Calculated properties

Crystal; Space group; System; Functional; Result
Al2PtRh; P4/mmm; -; hybrid DFT (HSE06); density of electronic states g(E) within roughly 0.4 eV on either side of the Fermi level 0.201 states/eV per atom
BiSbTe2Se; -; neutral Te-on-Se antisite (next to 3 Sb) in a sheet, 20-atom cell; DFT (r2SCAN); "out-of-plane distance between the outermost atoms 7.618 Å; mean outward NN displacement Δr around the defect 0.032 Å; maximum change in position of a host atom 0.085 Å"
CoVSi; P-62m; -; DFT (LDA); "density of electronic states g(E) within roughly 0.4 eV on either side of the Fermi level 1.119 states/eV per atom; largest on-site spin moment 0.000 Bohr magnetons"
Ta4NbC4; I4/m; -; r2SCAN+SOC; V/N 12 Å^3/atom
Ga3InNi4La2; P-4m2; -; HISS; density of electronic states g(E) within roughly 0.4 eV on either side of the Fermi level 0.528 states/eV per atom
Mo3Nb2Ta; Cmm2; -; SCAN+rVV10; density of electronic states g(E) within roughly 0.4 eV on either side of the Fermi level 0.702 states/eV per atom
SnPb2S2Se; Pm; neutral interstitial O atom, 24-atom cell; DFT-PBEsol; computed occupied-unoccupied gap 0.120 eV
Ti3Ir2CoGa2Al; Amm2; -; DFT (r2SCAN); magnetic moment 0.0 μB/atom